Computed values

MoTiSr$_{2}$O$_{6}$ (I4/m, No. 87)
functional: PBEsol
formation energy per atom: -2.90 eV/atom

AlHfC$_{2}$ (P4/mmm, No. 123)
functional: PBEsol
formation energy per atom: -0.08 eV/atom

Ti$_{2}$ZrHfO$_{8}$ (Pm, No. 6)
functional: MACE-MPA-0+D3(BJ) (machine-learned potential)
formation energy per atom: -3.40 eV/atom

AlTiI$_{6}$ (R3, No. 146)
functional: LDA
formation energy per atom: -1.25 eV/atom